Simulation summary

Q: What does DD-PBE0 on HSE06 geometries give for V_{C} in 4H-carborundum (4H polytype, charge +1, spin 1/2, on the quasi-cubic site of C, about Cs symmetry, nucleus: Si with 4 C at 1.88 to 1.90 Å, 3.03 Å from the atom with the most spin, mean of 2 alike) (remark: the isotropic part lacks core polarization)?
A: The isotropic hyperfine constant a(²⁹Si) is -14.7 MHz and the ²⁹Si anisotropic hyperfine parameter b (with A∥ = a + 2b) is -1.69 MHz.

Task: estimate the DD-PBE0 on HSE06 geometries result for the Al_{Si}-Pt_{Si} associate in diamond cubic elemental silicon (charge 0, spin 1/2, about C1 symmetry, nucleus: Si with 4 Si at 2.34 to 2.35 Å, 6.12 Å from the atom with the most spin, mean of 2 alike) (remark: the isotropic part lacks core polarization).
Answer: isotropic hyperfine constant a(²⁹Si) -19.5 MHz and ²⁹Si anisotropic hyperfine parameter b (with A∥ = a + 2b) -4.65 MHz

Task: estimate the HSE06 result for Fe_{i} in beta-trisilicon tetranitride (charge -2, spin 1, about Cs symmetry, nucleus: Si with 4 N at 1.80 to 1.82 Å and 1 Fe at 2.42 Å, 2.42 Å from the atom with the most spin) (remark: the isotropic part lacks core polarization).
Answer: isotropic hyperfine constant a(²⁹Si) 52.1 MHz and ²⁹Si anisotropic hyperfine parameter b (with A∥ = a + 2b) 2.81 MHz